DFT results

r²SCAN predicts that cubic purple gold (AuAl2) in Fm-3m, cubic (C1 fluorite lattice, fully relaxed shear along [11-2] on the (111) plane) has an ε⊥ (normal to the slip plane) at shear strain γ = 1.4% of 0.0 %, an ε⊥ (normal to the slip plane) at shear strain γ = 3.5% of -0.1 %, an ε⊥ (normal to the slip plane) at shear strain γ = 7% of -0.5 %, an ε⊥ (normal to the slip plane) at shear strain γ = 10.5% of -0.9 %, an ε⊥ (normal to the slip plane) at shear strain γ = 14% of -1.4 % and an ε⊥ (normal to the slip plane) at shear strain γ = 17.5% of -1.8 %.